Calculated properties

compound  space group  case  method  remark  result
VN  P-6m2  vacancy-mediated lanthanum diffusion, occupying the V lattice site, associated with a missing V atom  optB86b-vdW on r²SCAN geometries  not checked against measurements; a structure wasn't relaxed in its final electronic state; activation energies built on it missed their lab check  activation energy for migration within the (001) plane 3.55 eV; upper bound on the 3D migration barrier 3.90 eV; energy of the highest solute–vacancy exchange transition state above the lowest-energy solute–vacancy pair 1.01 eV
diffusion of the interstitial O along the coincidence interface of tetragonal MoSi2(110) with Ti-terminated TiN(111)  -  4:9 lattice match, 0.1° rotation, strains of 0.9% and 0.6% in TiN  PBEsol  the same calculation in r2SCAN missed its lab check; an idealized interface  migration barrier along [-111] 1.57 eV; in-plane migration barrier perpendicular to [-111] 1.57 eV; migration barrier along the easiest direction, referenced to bulk 0.70 eV; migration barrier in the easiest direction minus the bulk's, plus the segregation energy -2.88 eV